Simulation summary

orthorhombic Na2MnH2O in Cmc21, #36 / r2SCAN / density: 2.22 g/cm³ / energy above competing phases: 53 meV/atom / cohesive energy: 2.94 eV/atom
Rb3CuSnO5 in P21/m / r2SCAN+rVV10 / density: 4.54 g/cm³ / energy above competing phases: 49 meV/atom / cohesive energy: 3.94 eV/atom
trigonal antimony telluroiodide in P3m1, #156 / r2SCAN+rVV10 / density: 5.72 g/cm³ / energy above competing phases: -28 meV/atom / cohesive energy: 2.51 eV/atom [expt.: SbTeI (orthorhombic): density = 5.96 g/cm³ (X-ray density)]
LiBa4W2N7 in P2/c / r2SCAN+rVV10 / density: 6.65 g/cm³ / energy above competing phases: -45 meV/atom / cohesive energy: 5.49 eV/atom
BeB2O4 in Cc / r2SCAN / density: 3.15 g/cm³ / cohesive energy: 6.62 eV/atom
MnOs2O6 in R3 / r2SCAN+U / density: 8.55 g/cm³
orthorhombic nickel manganese selenide NiMn3Se4 in Pmn21, #31 / r2SCAN / density: 4.71 g/cm³ / cohesive energy: 3.79 eV/atom
rhombohedral nickel chromium technetium oxide NiCr2TcO6 in R3, #146 / r2SCAN+U / density: 5.87 g/cm³ / energy above competing phases: 23 meV/atom